CsY(TeO3)2 [P-3, trigonal] was studied in r2SCAN+rVV10, where its magnetic moment equals 0.00 μ_B/atom. HgSbS2Br [C2/m, monoclinic] was studied in HSE06+D3, where its magnetic moment equals 0.00 μ_B/atom. RuBe3 [P63/mmc, hexagonal] was studied in r2SCAN meta-GGA, where its magnetic moment equals 0.00 μ_B/atom. Within r2SCAN meta-GGA, NaMgPtH6 [F-43m, cubic] is found to have a magnetic moment of 0.00 μ_B/atom.